Calculated properties

| Formula | Case | Theory | Shortest bond length from Ga to the ligand's alcohol OH [Å] | Longest bond length from Ga to the ligand's alcohol OH [Å] | Shortest Ga–O(aqua) bond length [Å] | max. gallium–water bond length r(Ga–Ow) [Å] |
|---|---|---|---|---|---|---|
| aqueous-phase [Ga(C2H6O2)(H2O)4]3+ | octahedral, singlet, ligand bound by 2 alcohol OH, protonated at coordinated alcohol O ×2; ligand, in any protonation state: ethylene glycol | B3LYP-D4/C-PCM with no outer waters | 2.008 | 2.020 | 1.981 | 2.000 |